Simulation summary

Formula; Symmetry; Case; Theory; d_NN(O) at the dislocation core, q = 0 [Å]; q_Löwdin(O) at the dislocation core, defect charge q = 0 [e]; Distance from the dislocation core center to the most stable site, q = 0 [Å]; Voronoi excess volume, before segregation, of its most favourable core site at charge 0 [%]
hexagonal SiC; No. 186; interstitial O at the core of the basal 30° Shockley partial dislocation with Si core atoms, 4H polytype, Burgers vector 1/3⟨1-100⟩, line along ⟨11-20⟩, glide plane (0001), core structure: glide set, with its core atoms paired along the line, one defect per 12.3 Å of line; r2SCAN; 1.57; -0.85; 0.4; 3.7